## Cs$_{2}$SnBr$_{3}$I$_{3}$ (R3m, no. 160), +2% biaxial strain in the (11-20) plane, other dimensions held
GLLB-SC results
calculated VBM–CBM gap: 1.70 eV
expt.: unstrained Cs2SnBr3I3 (cubic, Fm-3m): band gap 1.43 eV

## delta-H$_{3}$AlO$_{3}$, +2% biaxial strain in the (001) plane
SCAN results
calculated VBM–CBM gap: 6.07 eV